Sn2GeSi (Cm), (010) surface, 11.0 Å film | revPBE | workfunction: 3.95 eV
Mo5As4 (I4/m, tetragonal), (110)-oriented surface, 13.5 Å thick film | r²SCAN | workfunction: 4.18 eV
W2MoGeSi5 (Cm, monoclinic), (010)-oriented surface, 6.8 Å thick film | PBEsol | workfunction: 4.38 eV
Ag2CuSn (Pmmn, orthorhombic), (100)-oriented surface, 9.4 Å thick film | PBE | workfunction: 4.39 eV
lonsdaleite-type Sn, (0001)-oriented surface, H-terminated 11.6 Å slab | PBE | workfunction: 4.54 eV
Ni2GeSi (Pmn21), (100) surface, 10.2 Å film | PBE | workfunction: 4.67 eV
TaMoN2 (P-3m1), (10-10) surface, 5.0 Å film | PBEsol | workfunction: 4.67 eV
RhAsI (P3m1, trigonal), ultrathin sheet, 2-layer | PBEsol (remark: doubtful) | workfunction: 4.60 eV
PtAgCu3 (R3m), (11-20) surface, 5.5 Å film | r²SCAN | workfunction: 4.43 eV
fluorite-type NiSi2, (111)-oriented surface, 15.6 Å thick film | PBEsol | workfunction: 4.63 eV [measured: NiSi2 (Fm-3m): work function 5.03 eV]
Hf2ZrTi2N5 (Imm2, orthorhombic), (010)-oriented surface, 6.6 Å thick film | r2SCAN+rVV10 | workfunction: 2.26 eV
Bi-I, (11-20)-oriented surface, 9.1 Å thick film | AM05 | workfunction: 3.89 eV [measured: Bi (R-3m): work function 4.22 eV (relatively uncertain value, photoemission)]
MgAl2 (Cmcm, orthorhombic), (100)-oriented surface, 6.2 Å thick film | PBE | workfunction: 4.12 eV
PtPdSi2 (Pmc21, orthorhombic), (010)-oriented surface, 6.0 Å thick film | PBEsol | workfunction: 4.94 eV
VWN2 (Imm2, orthorhombic), (100)-oriented surface, 8.4 Å thick film | vdW-DF-C09 | workfunction: 4.35 eV
Cu (Fm-3m, cubic), (001)-oriented surface, 8.9 Å thick film | r²SCAN | workfunction: 4.46 eV [measured: work function 4.59 eV (fcc, single crystal, (001) face)]